Calculated properties

niobium vanadium silicide NbV2Si in No. 40, ε_biax = +0.5% in the (100) plane by DFT-HSE06 => DOS within ~0.2 eV of E_F 0.781 states/eV per atom, E(ε) − E(0) 0.931 meV/atom, mean in-plane stress (negative in compression) 1.935 GPa
MnCrB4 in P6/mmm by r2SCAN+SOC => DOS within ~0.4 eV of E_F 0.368 states/eV per atom, maximum local spin moment 2.394 μB, largest orbital moment magnitude on any atom 0.006 μB